DFT results

crystal; symmetry; method; result
PtMoS; #129; DFT-PBEsol; "ω_log 20.0 meV; product λ⟨ω²⟩ of EPC constant and mean square phonon frequency 191 meV²"
LiPtTe; #216; DFT-PBEsol; "ω_log 9.4 meV; clean-limit London penetration depth 44 nm; coherence length ξ of the defect-free superconductor 344 nm; superconducting gap variation over the Fermi surface 23 %; product λ⟨ω²⟩ of EPC constant and mean square phonon frequency 152 meV²"
CaPtBi; #216; DFT-PBEsol; "ω_log 8.9 meV; clean-limit London penetration depth 54 nm; coherence length ξ of the defect-free superconductor 1171 nm; product λ⟨ω²⟩ of EPC constant and mean square phonon frequency 55 meV²"
Mg4Rh2H11; #99; DFT-PBEsol; "ω_log 62.6 meV; clean-limit London penetration depth 73 nm; coherence length ξ of the defect-free superconductor 49 nm; superconducting gap variation over the Fermi surface 20 %; product λ⟨ω²⟩ of EPC constant and mean square phonon frequency 6741 meV²"
SrHg; #221; DFT-PBEsol; "ω_log 6.7 meV; product λ⟨ω²⟩ of EPC constant and mean square phonon frequency 25 meV²"
LiCoNbSe4; #156; DFT-PBEsol; "ω_log 10.6 meV; clean-limit London penetration depth 124 nm; coherence length ξ of the defect-free superconductor 30 nm; superconducting gap variation over the Fermi surface 133 %; product λ⟨ω²⟩ of EPC constant and mean square phonon frequency 210 meV²"
AlB2-type LuB2; #191; DFT-PBEsol; "ω_log 40.5 meV; clean-limit London penetration depth 39 nm; coherence length ξ of the defect-free superconductor 3448 nm; product λ⟨ω²⟩ of EPC constant and mean square phonon frequency 1065 meV²"
Nb2CN; P63/mmc; DFT-PBEsol; "ω_log 31.5 meV; clean-limit London penetration depth 44 nm; coherence length ξ of the defect-free superconductor 79 nm; superconducting gap variation over the Fermi surface 35 %; product λ⟨ω²⟩ of EPC constant and mean square phonon frequency 1024 meV²"
CaZrHg6; #225; DFT-PBEsol; "ω_log 7.3 meV; clean-limit London penetration depth 54 nm; coherence length ξ of the defect-free superconductor 212 nm; superconducting gap variation over the Fermi surface 45 %; product λ⟨ω²⟩ of EPC constant and mean square phonon frequency 61 meV²"
Zr3Ge; #223; DFT-PBEsol; "ω_log 13.9 meV; clean-limit London penetration depth 68 nm; coherence length ξ of the defect-free superconductor 16 nm; superconducting gap variation over the Fermi surface 45 %; product λ⟨ω²⟩ of EPC constant and mean square phonon frequency 258 meV²; thermodynamic critical field μ₀H_c(T = 0 K) 224 mT"
Ac2PI; #166; DFT-PBEsol; "ω_log 8.8 meV; product λ⟨ω²⟩ of EPC constant and mean square phonon frequency 39 meV²"
ThRh4Si6; #187; DFT-PBEsol; "ω_log 11.7 meV; clean-limit London penetration depth 81 nm; coherence length ξ of the defect-free superconductor 115 nm; superconducting gap variation over the Fermi surface 45 %; product λ⟨ω²⟩ of EPC constant and mean square phonon frequency 234 meV²"
PdSb5; #164; DFT-PBEsol; "ω_log 8.2 meV; clean-limit London penetration depth 36 nm; coherence length ξ of the defect-free superconductor 126 nm; superconducting gap variation over the Fermi surface 31 %; product λ⟨ω²⟩ of EPC constant and mean square phonon frequency 99 meV²"
Hf2InC MAX phase; P63/mmc; DFT-PBEsol; "ω_log 19.0 meV; product λ⟨ω²⟩ of EPC constant and mean square phonon frequency 155 meV²"
LiTi2Mo; #225; DFT-PBEsol; "ω_log 17.8 meV; clean-limit London penetration depth 53 nm; coherence length ξ of the defect-free superconductor 764 nm; product λ⟨ω²⟩ of EPC constant and mean square phonon frequency 219 meV²"
HgSb2; #164; DFT-PBEsol; "ω_log 6.8 meV; clean-limit London penetration depth 41 nm; coherence length ξ of the defect-free superconductor 439 nm; superconducting gap variation over the Fermi surface 46 %; product λ⟨ω²⟩ of EPC constant and mean square phonon frequency 61 meV²"
PdAsH; #74; DFT-PBEsol; "ω_log 20.8 meV; clean-limit London penetration depth 40 nm; coherence length ξ of the defect-free superconductor 106 nm; superconducting gap variation over the Fermi surface 138 %; product λ⟨ω²⟩ of EPC constant and mean square phonon frequency 1245 meV²"
BiPdTe; #156; DFT-PBEsol; "ω_log 6.6 meV; clean-limit London penetration depth 44 nm; coherence length ξ of the defect-free superconductor 283 nm; superconducting gap variation over the Fermi surface 53 %; product λ⟨ω²⟩ of EPC constant and mean square phonon frequency 66 meV²"
Ra2Pt; #164; DFT-PBEsol; "ω_log 5.3 meV; product λ⟨ω²⟩ of EPC constant and mean square phonon frequency 6 meV²"
Cd2Pb3; I4/mmm; DFT-PBEsol; "ω_log 3.8 meV; clean-limit London penetration depth 40 nm; coherence length ξ of the defect-free superconductor 119 nm; superconducting gap variation over the Fermi surface 30 %; product λ⟨ω²⟩ of EPC constant and mean square phonon frequency 43 meV²; thermodynamic critical field μ₀H_c(T = 0 K) 47 mT"
YRh6Si4; #187; DFT-PBEsol; "ω_log 21.2 meV; product λ⟨ω²⟩ of EPC constant and mean square phonon frequency 157 meV²"
LaInSn2; #123; DFT-PBEsol; "ω_log 9.6 meV; clean-limit London penetration depth 40 nm; coherence length ξ of the defect-free superconductor 1036 nm; product λ⟨ω²⟩ of EPC constant and mean square phonon frequency 63 meV²; clean-limit depairing current density 6 MA/cm²"
cubic Nb3Sn; -; DFT-PBEsol; "ω_log 14.0 meV; clean-limit London penetration depth 105 nm; coherence length ξ of the defect-free superconductor 1 nm; superconducting gap variation over the Fermi surface 33 %; product λ⟨ω²⟩ of EPC constant and mean square phonon frequency 748 meV²"
Sc2Tc; #139; DFT-PBEsol; "ω_log 12.6 meV; clean-limit London penetration depth 61 nm; coherence length ξ of the defect-free superconductor 50 nm; superconducting gap variation over the Fermi surface 57 %; product λ⟨ω²⟩ of EPC constant and mean square phonon frequency 214 meV²"
Ba2ZnGeSi2; #44; DFT-PBEsol; "ω_log 11.7 meV; clean-limit London penetration depth 81 nm; coherence length ξ of the defect-free superconductor 254 nm; superconducting gap variation over the Fermi surface 81 %; product λ⟨ω²⟩ of EPC constant and mean square phonon frequency 151 meV²"
PdPt3; Pm-3m; DFT-PBEsol; "ω_log 12.2 meV; clean-limit London penetration depth 30 nm; coherence length ξ of the defect-free superconductor 1302 nm; product λ⟨ω²⟩ of EPC constant and mean square phonon frequency 83 meV²"
RuIrInSn3; R3m; DFT-PBEsol; "ω_log 9.7 meV; clean-limit London penetration depth 46 nm; coherence length ξ of the defect-free superconductor 103 nm; superconducting gap variation over the Fermi surface 44 %; product λ⟨ω²⟩ of EPC constant and mean square phonon frequency 126 meV²"
Hg6In5; P4/mmm; DFT-PBEsol; "ω_log 2.4 meV; clean-limit London penetration depth 52 nm; coherence length ξ of the defect-free superconductor 67 nm; superconducting gap variation over the Fermi surface 14 %; product λ⟨ω²⟩ of EPC constant and mean square phonon frequency 45 meV²"
FeSi-type PdAl; -; DFT-PBEsol; "ω_log 20.7 meV; product λ⟨ω²⟩ of EPC constant and mean square phonon frequency 139 meV²"
Ba2Al2GeSi; P-6m2; DFT-PBEsol; "ω_log 7.0 meV; clean-limit London penetration depth 87 nm; coherence length ξ of the defect-free superconductor 37 nm; superconducting gap variation over the Fermi surface 32 %; product λ⟨ω²⟩ of EPC constant and mean square phonon frequency 163 meV²"
Hf2ZnH2; #139; DFT-PBEsol; "ω_log 13.2 meV; product λ⟨ω²⟩ of EPC constant and mean square phonon frequency 335 meV²"
ordered LiSn0.5Ge0.5; #123; DFT-PBEsol; "ω_log 13.7 meV; clean-limit London penetration depth 29 nm; coherence length ξ of the defect-free superconductor 489 nm; superconducting gap variation over the Fermi surface 32 %; product λ⟨ω²⟩ of EPC constant and mean square phonon frequency 192 meV²"